crystal; space group; case; theory; remark; result
InGaZnO4; P2/m; Tc on Ga's site, Ga and Zn ordered in rows, charge 0, spin 2, about Cs symmetry; r2SCAN on HSE06 geometries; -; "net spin on all the Ga atoms 0.04 electrons; net spin on all the In atoms 0.02 electrons; net spin on all the O atoms 0.73 electrons; net spin on all the Tc atoms 3.14 electrons; net spin on all the Zn atoms 0.07 electrons"
cubic ZnTe; -; Li at an interstitial site, atoms exchanged with reservoirs of the pure elements; r2SCAN+rVV10 with HSE06 band edges; "a lower state may be missing; not checked against measurements"; "formation energy with Fermi level in mid gap -0.49 eV; most stable charge with Fermi level in mid gap 1 e"
H-Si(100)(2×1) with one Si-H bond on each dimer atom; -; one impact of a neutral 50 eV Ar atom, θ_i = 0°, aim point 0.1 Å off the centre of the largest gap between the top atoms, impact parameters 1.91 Å to Si (1.2 Å below the top) and 0.15 Å to Si (2.5 Å below the top), T = 0 K, depth zero at the host's topmost atom and positive inward; r2SCAN molecular dynamics; one trajectory, not a mean; "distance from the projectile to its nearest atom (at 0.8 fs) 3.03 Å; distance from the projectile to its nearest atom (at 5 fs) 2.80 Å; distance from the projectile to its nearest atom (at 9.2 fs) 2.73 Å; distance from the projectile to its nearest atom (at 13.4 fs) 2.80 Å; distance from the projectile to its nearest atom (at 17.6 fs) 2.38 Å; distance from the projectile to its nearest atom (at 22 fs) 1.99 Å"
CCHCHCCCHCHC adsorbed on Pt(111); -; -; rev-vdW-DF2; this method missed its lab check; formation energy (against CH4(g) and H2(g)) 8.86 eV
amorphous oxide of In and Zn in the atomic ratio 1:5; -; "O atom (bonded to 1 In and 3 Zn; 2.85 Å from the defect) at an O vacancy (charge 0; the missing O was bonded to 4 Zn; nearest metals Zn at 1.7 Å, Zn at 1.8 Å, Zn at 1.9 Å, Zn at 2.1 Å and Zn at 3.2 Å)"; LAK on r2SCAN geometries; "such values missed their lab check; a learned potential made the glass; it may ionize in a larger cell"; quadrupole coupling C_Q of ¹⁷O -1.88 MHz
a single Sb adatom at an A step (with a square microfacet) of Ni(111); -; -; transition-state theory on r2SCAN+rVV10 with RPBE's prefactor; "this method missed its lab check on barriers; only a scale, as the barrier is under 3 kT"; rate per path of hopping on the terrace (400 °C) 1.4e+11 s⁻¹
surface reaction CH3CCH_ads → CH3CC_ads + H_ads on RuAl(110), Al/Ru termination; -; -; RPBE//rev-vdW-DF2; -; "activation barrier from the adsorbed reactant 0.91 eV; energy of the transition state relative to the gas-phase reactant -1.20 eV"
SiO2 on Si0.75Ge0.25(001) strained to Si; -; "Si atom (bonded to 1 H at 1.70 Å, 3 Si at 2.32 to 2.33 Å and 1 Ge at 2.56 Å; bonded to the added H; 7.7 Å into the Si0.75Ge0.25 from the interface) at interstitial H (charge -1; 8.7 Å into the Si0.75Ge0.25 from the interface) in a stack"; PBEsol ΔSCF on HSE06 geometries; "atoms' shifts narrowly missed their lab check; one small model of the interface; the alloy is an ordered stand-in; the frozen core made Si's shifts 12% too large in test molecules"; "core-level Si 2p binding-energy shift (relative to the mean line inside the Si0.75Ge0.25 without the defect) -0.45 eV; initial-state part of the Si 2p shift (relative to the mean line inside the Si0.75Ge0.25 without the defect) -0.48 eV; final-state (screening) part of the Si 2p shift (relative to the mean line inside the Si0.75Ge0.25 without the defect) 0.03 eV"
tetragonal (P42/nmc) HfO2 with La on 6.25% of the cation sites and Ta on 6.25% of the cation sites; -; clamped to the polar phase's (001) plane at 0% biaxial strain, in its own lowest orientation, one quasi-random Hf28La2Ta2O64 cell; DFT-LDA; "the same calculation in r2SCAN+rVV10 missed its lab check; the tetragonal cell is distorted, and is tetragonal only on average"; energy relative to the polar Pca21 film 39.5 meV per formula unit
(001) surface of SnF4; -; reaction Sn* + 4 F* + 3 Zn(C2H5)2(g) → Sn vacancy + SnF(C2H5)3(g) + 3 ZnF(C2H5)(g) at a top Sn atom (originally bonded to 6 F), 1.65 nm² surface cell; RPBE//r2SCAN+rVV10; r2SCAN+rVV10 missed its lab check on which materials etch; overall reaction energy per atom removed -0.13 eV
surface reaction CH3CH2I(ads) → CH2CH2I(ads) + H(ads) on Cp-covered Ru(0001) (1.9 Cp nm⁻²); -; surface cell area 1.59 nm²; rev-vdW-DF2; "the saddle is mainly another motion than the bond's breaking; a reactant or product has no intact minimum; further bonds break past the saddle"; "C-H distance in the transition state (breaking bond) 1.16 Å; magnitude of the transition state's imaginary frequency (rigid slab) 85 cm-1; net Bader charge on the adsorbate in the transition state -0.12 e; zero-point correction to the forward barrier -0.08 eV"
Co substituting for Sc at the coincidence interface of Al3Sc(111) with Ta-terminated WC-type TaN(0001); -; one solute atom per 0.87 nm², matched at 1:4 surface cells, rotated by 0°, TaN strained by -1.6% and -1.6%; DFT (PBEsol); "not checked against measurements; an idealized interface, with no sites tried inside the TaN"; segregation energy from a substitutional site in bulk Al3Sc (negative if bound) (most stable site) -0.53 eV